{"formula": "Rh3InPbS2", "sg": "R-3m", "case": "r2SCAN structure", "xc": "r2SCAN", "ballistic conductance per unit area across the (0001) plane [×10¹⁵ S/m²]": 0.0959, "ballistic conductance per unit area across the (10-10) plane [×10¹⁵ S/m²]": 0.184, "ballistic conductance per unit area across the (11-20) plane [×10¹⁵ S/m²]": 0.183, "ballistic conductance per unit area across the (10-11) plane [×10¹⁵ S/m²]": 0.179}
{"formula": "low-density a-InGaZnO4 model with ρ = 5.24 g·cm⁻³", "case": "Ga atom (bonded to 4 O at 1.79 to 1.89 Å), melt-quench model no. 4, without defects", "xc": "HSE06 on r2SCAN geometries", "remark": "such values missed their lab check; a learned potential made the glass", "quadrupole interaction constant C_Q of the ⁷¹Ga nucleus [MHz]": 16.1}
{"formula": "substrate-free HfO2 film 8 cation layers thick, cut parallel to the (210) plane of the antipolar Pbca crystal", "case": "indices defined for lattice constants 10.0, 5.2, 5.0 Å, nothing adsorbed", "xc": "r2SCAN+rVV10", "remark": "not checked against measurements; the k-mesh can miss a band edge", "E_vac − E_VBM averaged over both surfaces [eV]": 5.91, "mean of the top- and bottom-surface EAs [eV]": 1.64, "calculated energy band gap (counting any surface states) [eV]": 4.27}
{"formula": "OH-terminated amorphous SiO2 (4.1 OH nm⁻²)", "case": "reaction C4H10O3P* + H* → BuPO3H2 at a full inhibitor layer of butylphosphonic acid (bound by BuPO3H2 + OH* → PC4H10O3* + H2O; 3.4 per nm²), 1.45 nm² surface unit cell", "xc": "HSE06-D3(BJ)//r2SCAN+rVV10", "remark": "r2SCAN+rVV10 missed its lab check on layers' densities and losses; one patch of a glass that a learned potential made; the slab has a lower form", "activation barrier [eV]": 2.26}
{"formula": "Si-precovered Ru(0001) slab (15.7 Si atoms/nm²) with adsorbed Ru(acac)3", "case": "1.59 nm² cell, acac: acetylacetonate", "xc": "RPBE//rev-vdW-DF2", "remark": "the same calculation in rev-vdW-DF2 missed its lab check on clean surfaces; the search may have missed a lower arrangement of the layer", "adsorption energy (negative values indicate binding) [eV]": 0.61}
{"formula": "gaseous SiH2(NsBu2)⁻", "case": "singlet, anion of: (di-sec-butylamido)dihydridosilicon", "xc": "ωB97X-D3(BJ)", "zero-point vibrational energy (ZPVE) [eV]": 7.269}
{"formula": "gas-phase reaction SiH3Cl + HF → SiH2FCl + H2", "xc": "ωB97M-V//PBE0-D3(BJ)", "remark": "not checked against measurements; the barrier from the reactants' complex may be much higher", "ΔH‡ (298 K), one step, relative to separated reactants [kJ mol⁻¹]": 113.0, "ΔG^‡ at 298 K, 1 bar for one step, referenced to isolated reactants [kJ mol⁻¹]": 152, "ΔG^‡ at 500 K, 1 bar for one step, referenced to isolated reactants [kJ mol⁻¹]": 179, "ΔG^‡ at 700 K, 1 bar for one step, referenced to isolated reactants [kJ mol⁻¹]": 206}
{"formula": "sinoite (Si2N2O)", "case": "N_O–V_O complex, Cs-symmetric defect, net charge -1", "xc": "RPBE at r2SCAN's lattice", "remark": "the structure may be metastable in r2SCAN", "⟨d(N–Si)⟩ over 2 Si neighbors of the defect N [angstrom]": 1.637}
{"formula": "the reaction AlH(N(CH3)3)* → Al(N(CH3)3)* + H* on Mo(110)", "xc": "harmonic transition-state theory on optB88-vdW//rev-vdW-DF2", "remark": "the same calculation in rev-vdW-DF2 missed its lab check on barriers", "log₁₀ of the forward rate constant kf (s⁻¹) at 200 °C": 12.7, "log₁₀ of the forward rate constant kf (s⁻¹) at 300 °C": 12.8, "log₁₀ of the forward rate constant kf (s⁻¹) at 400 °C": 12.8, "log10(k_rev/s⁻¹) at 300 °C, per site at unit coverages": 11.3}
{"formula": "otherwise H-covered Si(001)-2×1 with rebonded SB steps", "case": "reaction GeH4(g) → GeH3* + H* (dissociative adsorption) at the two atoms of the upper terrace's last dimer (bare Si and bare Si), 4.73 nm² cell", "xc": "r2SCAN+rVV10", "R(Ge-Si) in the transition-state geometry, new bond [angstrom]": 3.07, "R(H-Si) in the transition-state geometry, new bond [angstrom]": 1.61, "R(Ge-H) in the transition-state geometry, bond broken [angstrom]": 1.77, "lower bound on the imaginary vibrational wavenumber of the transition state [cm⁻¹]": 186}
{"formula": "amorphous Hf0.5Zr0.5O2 on amorphous SiO2", "case": "O atom (bonded to 2 Zr at 1.97 to 2.13 Å and 1 Hf at 2.11 Å; 5.7 Å into the amorphous Hf0.5Zr0.5O2 from the interface) in a stack", "xc": "HSE06", "remark": "one small model of the interface", "ground-state intrinsic atomic orbital charge q_IAO of O [e]": -0.75}
{"formula": "inward migration of fluorine at the Al/Ni-terminated (110) surface of NiAl", "case": "1.4 F/nm², most stable site at depth ≤ 2.15 Å → most stable site at 2.15–4.3 Å depth", "xc": "rev-vdW-DF2", "remark": "not checked against measurements", "overall barrier height excluding zero-point energy [eV]": 0.40, "ΔE_ZPE (transition state minus initial state) [eV]": -0.01, "pre-exponential factor at 300 °C [s⁻¹]": 3.9e+12}